Simulation summary

With GGA-PBEsol, we obtain for monoclinic Hf₄Mn₂Fe₅Co in C2/m a formation energy of -0.3 eV/atom. Calculations on monoclinic Ti₂Te in C2/m with GGA-PBEsol yield a formation energy of -0.5 eV/atom.